Calculated properties

- NaLi2Tl2Br5 in No. 8: PET-MAD-S 1.6 (machine-learned potential) bulk modulus 20 GPa
- Mo3SnS7Te in No. 156, -0.5% uniaxial strain along [1-100]: rVV10 electronic density of states near the Fermi level (within about 0.4 eV) 0.116 states/eV per atom, energy relative to the unstrained structure 0.248 meV per atom, uniaxial stress σ (positive in tension) -0.775 GPa
- Zr2MoMg in No. 123: DFT-PBEsol calculated band gap E_g 0.00 eV
- TiCu2Co2 in I4/mmm: DFT (r2SCAN) average volume per atom 12.3 A^3/atom